| Crystal | System | Theory | Remark | min. H-Ir interatomic distance, d_min [Å] | QTAIM (Bader) atomic charge of the H solute [e] | Additional expansion perpendicular to the boundary plane vs. the clean boundary [Å] |
|---|---|---|---|---|---|---|
| hydrogen-containing Σ = 3 (111)[1-10] symmetrical tilt (coherent twin) boundary in face-centred cubic Ir | solute in interstitial positions, 5.21 per nm² of boundary area | r²SCAN | the solute's site lies off the boundary plane | 1.97 | -0.04 | 0.09 |